Computed values

Calculations on Nb$_5$P$_3$N in No. 193 with r2SCAN yield a calculated band gap of 0.00 eV.
Calculations on Ba$_4$Bi$_4$Te$_4$S$_7$ in No. 12 with HSE06 yield a calculated band gap of 0.00 eV.
Calculations on CsIn3As2Se2 in I-4m2 with HSE06 yield a calculated band gap of 1.14 eV.
With r2SCAN, we obtain for TiVCr2C4 in P-3m1 a calculated band gap of 0.00 eV.
Calculations on Na$_3$Mn$_2$SbO$_6$ in No. 12 with HSE06 yield a calculated band gap of 2.69 eV.
With HSE06, we obtain for TiNF in Imma a calculated band gap of 2.35 eV.
Measurements on MnF2 (rutile, P42/mnm) find a band gap of 9.0 eV. With PBE, we obtain for fluorite-type manganese(II) fluoride a calculated band gap of 2.63 eV.
Calculations on Li$_2$CaSn in No. 186 with HSE06 yield a calculated band gap of 0.42 eV.
Calculations on Li2ZrN2 in P-3m1 with r2SCAN yield a calculated band gap of 2.12 eV.
Calculations on NaSbTeO$_6$ in No. 4 with HSE06 yield a calculated band gap of 2.76 eV.
With HSE06, we obtain for PtSeS in No. 156 a calculated band gap of 0.68 eV.
With HSE06, we obtain for Li3AlF6 in R3 a calculated band gap of 10.81 eV.